Simulation summary

We ran optB88-vdW on Sr$_{2}$Ir$_{2}$GaGe (space group P4mm) (remark: without LO-TO splitting) and found that its top zone-centre optical mode is 214 cm-1.

When CaLa$_{2}$SnO$_{6}$ (space group R3) is calculated with r2SCAN meta-GGA (remark: without LO-TO splitting), the top zone-centre optical mode is 639 cm-1.

When NiCd (space group Pnma) is calculated with DFT (PBEsol) (remark: without LO-TO splitting), the top zone-centre optical mode is 217 cm-1.

We ran PET-OMAD-S (machine-learned potential) on K$_{4}$CdAs$_{2}$ (space group R$\bar{3}$m) (remark: without LO-TO splitting) and found that its top zone-centre optical mode is 259 cm-1.

When VTaC (space group R3m) is calculated with HSE06 hybrid DFT (remark: without LO-TO splitting), the top zone-centre optical mode is 692 cm-1.

When BaY$_{2}$S$_{2}$Se$_{2}$ (space group Cccm) (fixed BaIn$_{2}$S$_{2}$Se$_{2}$ cell) is calculated with DFT (PBEsol) (remark: without LO-TO splitting), the top zone-centre optical mode is 362 cm-1.

We ran HSE06 hybrid DFT on Zr$_{3}$SiSe (space group Cmcm) (remark: without LO-TO splitting) and found that its top zone-centre optical mode is 359 cm-1.

When SnGeSi$_{4}$ (space group P3m1) is calculated with PET-MAD-S 1.6 (machine-learned potential) (remark: without LO-TO splitting), the top zone-centre optical mode is 497 cm-1.

We ran DFT (PBEsol) on Ga$_{2}$AlN$_{3}$ (space group P3m1) (+3% [0001] uniaxial strain) (remark: without LO-TO splitting) and found that its top zone-centre optical mode is 710 cm-1.

When PbLaAuSeTe$_{2}$ (space group Cmcm) (fixed PbLaAgSeTe$_{2}$ cell) is calculated with PET-OMAD-S (machine-learned potential) (remark: without LO-TO splitting), the top zone-centre optical mode is 155 cm-1.

We ran MACE-MPA-0+D3(BJ) (machine-learned potential) on Ca$_{4}$ZnO$_{5}$ (space group I4) (remark: without LO-TO splitting) and found that its top zone-centre optical mode is 441 cm-1.

We ran DFT (PBEsol) on KZnSO$_{4}$F (space group C2/c) (remark: without LO-TO splitting) and found that its top zone-centre optical mode is 1116 cm-1.